[B2GP-PLYP-D3(BJ)//ωB97X-D3(BJ)] gas-phase dissociative ionization e⁻ + MoO2(OEt) → MoO2⁺ + OEt + 2 e⁻ (remark: not checked against measurements; spin-contaminated; a structure keeps a stray imaginary mode): thermochemical threshold Eth(0 K) = 13.18 eV
[harmonic transition-state theory on r2SCAN+rVV10//rev-vdW-DF2] splitting of the cyclic adsorbate CH(O)CHCHCHCHCH into adsorbed C6H6 and one oxygen adatom on the (111) face of rhodium (remark: the same calculation in rev-vdW-DF2 missed its lab check on barriers; the slab's lower magnetic state isn't used): decadic logarithm of the forward rate coefficient in s⁻¹ at 200 °C = 5.7, decadic logarithm of the forward rate coefficient in s⁻¹ at 300 °C = 7.0, decadic logarithm of the forward rate coefficient in s⁻¹ at 400 °C = 7.9, log₁₀(k_−1/s⁻¹), reverse step, per site with θ = 1 for each reacting adsorbate, T = 300 °C = -2.8
[transition-state theory on optB88-vdW//r2SCAN+rVV10] amorphous SiO2 with 4.1 OH/nm², reaction [C6H4N3]* + RuO4 → [C6H4N3]O2RuO2* at a full inhibitor layer of benzotriazole (bound by benzotriazole + OH* → C6H4N3* + H2O; 2.1 per nm²), 1.45 nm² surface unit cell, gas-phase pressure of 10 Pa (remark: not checked against measurements; one patch of a glass that a learned potential made; the product can fall back, so it assumes a further step that takes 1 s; the slab has a lower form; with estimated vibrations): log10 of the site-normalized net reaction rate in s⁻¹ at 150 °C, with competing channels neglected = -4.2, log10 of the site-normalized net reaction rate in s⁻¹ at 250 °C, with competing channels neglected = -5.7, log10 of the site-normalized net reaction rate in s⁻¹ at 350 °C, with competing channels neglected = -6.7
[r2SCAN+rVV10] free-standing HfO2 slab (parent phase: polar orthorhombic Pca21, orientation: (101), cation layers: 8), polar direction [001], 1×2 periodicity, OH⁻/H⁺ adsorbed on the positive/negative surface, 1 of each ion per 73 Å² cell (remark: not checked against measurements; sensitive to the arrangement of H; the k-mesh can miss a band edge): EA (bulk band edge, positive polar face) = 1.27 eV, bulk-based EA of the negatively polarized surface = 2.20 eV
[DFT (PBEsol)] wurtzite Al0.75Sc0.25N with substitutional Zn (4.17% of cations) and substitutional O (4.17% of anions), zero stress, single Al34Sc12Zn2N46O2 SQS, homogeneous polarization switching via the nonpolar h-BN-like phase (remark: the same calculation in r2SCAN+rVV10 missed its lab check; real films switch at far lower fields): Ec (intrinsic, max. path slope, forward) = 14.5 MV/cm, intrinsic Ec from the steepest slope of the path (backward) = 13.9 MV/cm
[LAK on r2SCAN geometries] amorphous InGaZnO4 of low density (4.75 g/cm³), In atom (bonded to 5 O at 2.08 to 2.25 Å), defect-free, quenched sample 4 (remark: such values missed their lab check, which had only other elements; a learned potential made the glass): QCC C_Q for In-115 = -177 MHz
[PBEsol ΔSCF on r2SCAN+rVV10 geometries] amorphous Al2O3 with 7.2 OH groups/nm², C atom (bonded to 3 H and Si) of intact adsorbed SiMeCl3, adsorbed at an areal density of 0.90/nm² (remark: its lab check passed, but had no case like this; one small patch, and a learned potential made the glass; the surface is metastable, as it has a lower form; at best metastable, as a reacted form is lower; a bond of the surface opens): C 1s BE (vs. E_vac of the adsorbate-free surface, one-point calibration to experiment) = 289.12 eV
[r2SCAN + Landauer transport] B at the Σ7 (21-30)[0001] STGB in hcp Ru, interstitial solute, N/A = 1.64 nm⁻² (remark: this method missed its lab check on pure metals' clean boundaries; may not be converged): change in specific resistance relative to the clean grain boundary = 0.044 fΩ m², resistance–area product (RA) = 0.620 fΩ m², R̄ = 47.6 %, Landauer conductance divided by cross-sectional area = 0.7683 ×10¹⁵ S/m²
[RPBE ΔSCF on r2SCAN+rVV10 geometries] bare RuAl(110) surface, surface Ru atom (bonded to 6 Al and 4 Ru, and to O of the adsorbate; 0.1 Å above the adsorbate-free surface's top heavy atom; one of 2 alike) beside reacted N2O (split into N2 (on Ru) and O (on Al and Ru)), adsorbed at an areal density of 1.00/nm² (remark: its lab check passed, but had no case like this; other products may be lower): Ru 3d5/2 BE shift from the substrate signal = 0.36 eV
[r2SCAN+rVV10 on r2SCAN geometries] Si(100)-(2×1) with F-saturated dimers (1 F on each dimer Si), one impact of a neutral 15 eV Ar atom, incident along the normal, aimed at a point 0.1 Å from the highest Si atom, on a line that passes 0.59 Å from F 1.5 Å above the top and 0.10 Å from Si at the top, slab at 0 K, at the moment of the greatest force on the projectile (remark: not checked against measurements; one trajectory, not a mean): potential energy referenced to the undisturbed surface and a distant projectile = 5.11 eV
[transition-state theory on r2SCAN+rVV10] Si0.75Ge0.25(001) 2×1 surface with spectator H adatoms away from the reaction site, its in-plane lattice fixed to that of Si (−1.0% strain), reaction Ge2H6(g) → GeH3* + GeH3* (dissociative adsorption; GeH3 goes to the Ge atom and GeH3 to the Si atom) at the two atoms of one dimer (bare Si and bare Ge), 2.36 nm² slab cell (remark: this method missed its lab check on barriers; one random arrangement of the alloy): log10 of the rate constant in s⁻¹ from the adsorbed state at 800 °C = 9.1, log10 of the rate constant in s⁻¹ from the adsorbed state at 1000 °C = 9.6
[DFT (r2SCAN)] wurtzite GaN with Zn on 12.5% of the cation sites and Si on 12.5% of the cation sites, stress-free, one quasi-random Ga36Zn6Si6N48 cell (remark: not checked against measurements): ε⊥(0) relative to c at fixed strain = 10.01, κ33 (static, fixed strain) = 11.08
[DFT (r2SCAN)] orthorhombic antipolar Hf0.5Zr0.5O2 (space group No. 61, Pbca) containing yttrium on 3.12% and tantalum on 3.12% of its cation sites, σ = 0, single SQS configuration, Hf15Zr15YTaO64 (remark: not checked against measurements): energy referenced to the polar Pca21 structure = -13.0 meV per formula unit
[a collision-limit estimate on ωB97M(2)//PBE0-D3(BJ) with Lindemann falloff] gas-phase reaction WH2Cp2 → WHCp2 + H (remark: not checked against measurements): log10(k_max / s⁻¹) at 300 °C in 100 Pa N2, with k_max an upper bound on the rate constant = -11.9
[ωB97M-V//ωB97X-D3(BJ)] the gas-phase dissociation InMe3(CO)⁻ → InMe2(CO)⁻ + CH3 (remark: not checked against measurements): 0 K dissociation energy = 1.99 eV
[DFT (LDA)] rutile TiO2, (001) film, in-plane lattice parameters shifted 50% of the way to those of SnO2, space group I-4, axes a ≤ b as in the ideal rutile cell (remark: the same calculation in PBEsol on the r2SCAN+rVV10 structure missed its lab check; its symmetry isn't settled): aa component of the electronic dielectric tensor = 7.08, high-frequency dielectric constant along b = 7.08, electronic (ion-clamped) permittivity along c = 8.86